DFT results

1. Sn3Ba2O8 (No. 12), at 300 K: DFT-r2SCAN cubic forces at classical thermal displacements percent of harmonic 15, four phonon percent of heat carrying phonons scattering 3, tunnelling percent of conductivity 3
2. PbOHI (No. 62): DFT-r2SCAN rms displacement along one axis at 298 K (Pb) 0.158 Å, rms displacement along one axis at 298 K (O) 0.139 Å, rms displacement along one axis at 298 K (H) 0.219 Å, rms displacement along one axis at 298 K (I) 0.146 Å